Computed values

DFT (r2SCAN) gives FeVO3 [R3c] (-1.5% biaxial strain in the (0001) plane) a lattice strain perpendicular to the (0001) planes of 1.467 %.